crystal & symmetry & system & functional & remark & total magnetic moment per atom [μB/atom] \\
\hline
NiWO4 & P21/c & (001) surface, 7.5 Å film & PBEsol+U & - & 0.33 \\
ErTl & Pm-3m & - & HSE06 hybrid DFT & - & 1.62 \\
PtNi$_2$ & C2/m & (010) surface plane, 3.7 Å thick layer & r2SCAN meta-GGA & - & 0.73 \\
Fe$_2$Sn$_3$Pb & Fmm2 & - & DFT (PBEsol) & - & 0.52 \\
PdNiCu & I4mm & (110) surface, 7.5 Å film & HSE06 hybrid DFT & doubtful: the cells may be in different spin or electronic states, so their differences needn't come from the stated change & 0.34 \\
NbRh & - & (001) thin film, ~11 Å thick, outermost Nb replaced by V & r2SCAN meta-GGA & - & 0.42 \\
SrEuAu$_2$Zn$_4$Ge$_2$ & Amm2 & - & DFT (PBEsol) & - & 0.68 \\
Ti3Co2Cu & P-3m1 & (10-10) surface, 10.9 Å film & r2SCAN meta-GGA & doubtful & 0.15 \\